Q: What does DFT-PBEsol give for orthorhombic CuScSn$_{2}$O$_{6}$ (Pmm2, #25)?
A: The heat of formation is -1.79 eV per atom.

Q: What does PET-OMat-S+D3(BJ) (machine-learned potential) give for monoclinic SnGeSiN$_{4}$ (Cm, #8)?
A: The heat of formation is -0.28 eV per atom.

Q: What does rev-vdW-DF2 give for orthorhombic Pt$_{5}$PdGe$_{2}$Si (Amm2, #38)?
A: The heat of formation is -0.42 eV per atom.

Task: estimate the DFT (LDA) result for trigonal ordered In$_{0.75}$Ga$_{0.25}$Se (P3m1, #156) (remark: doubtful: it includes the strain energy of another functional's geometry).
Answer: heat of formation -0.49 eV per atom

Task: estimate the DFT (LDA) result for cubic Cl6CsInLiRb (F-43m, cubic).
Answer: heat of formation -2.10 eV per atom

Q: What does DFT-PBE give for ZrSi3C2Ge2 (P3m1) (remark: doubtful: it includes the strain energy of another functional's geometry)?
A: The heat of formation is 0.19 eV per atom.

Task: estimate the DFT (LDA) result for In2GaAlN4 (Ama2) (remark: doubtful: it includes the strain energy of another functional's geometry).
Answer: heat of formation -0.82 eV per atom

Q: What does LAK give for rhombohedral ordered SnTe$_{1.5}$S$_{0.5}$ (R$\bar{3}$m, #166) (remark: doubtful: it includes the strain energy of another functional's geometry)?
A: The heat of formation is -0.11 eV per atom.

Q: What does DFT-r2SCAN give for rhombohedral In$_{7}$As$_{6}$Sb (R3m, #160) (remark: doubtful: it includes the strain energy of another functional's geometry)?
A: The heat of formation is -0.35 eV per atom.

Task: estimate the PET-OMat-S (machine-learned potential) result for orthorhombic MnCoPt$_{2}$Ni$_{4}$ (Pmm2, #25).
Answer: heat of formation -0.13 eV per atom

Task: estimate the DFT-PBE result for tetragonal MoCo$_{2}$Al (P4/mmm, #123).
Answer: heat of formation -0.30 eV per atom

Q: What does DFT-r2SCAN give for orthorhombic ordered Zr$_{0.25}$Ti$_{0.75}$Si (Pmc2$_{1}$, #26) (Pmc21 order with 40% unlike pairs)?
A: The heat of formation is -0.82 eV per atom.

Q: What does PET-OMat-S (machine-learned potential) give for orthorhombic TiNi$_{2}$Zn (Pmmm, #47)?
A: The heat of formation is -0.36 eV per atom.

Task: estimate the DFT-PBEsol result for parascandolaite (potassium trifluoromagnesate).
Answer: heat of formation -3.29 eV per atom

Q: What does SCAN give for orthorhombic MgSnO$_{2}$ (Amm2, #38) (remark: doubtful: it includes the strain energy of another functional's geometry)?
A: The heat of formation is -1.86 eV per atom.

Task: estimate the DFT-r2SCAN result for orthorhombic lanthanum orthotantalate (Cmmm, #65).
Answer: heat of formation -3.30 eV per atom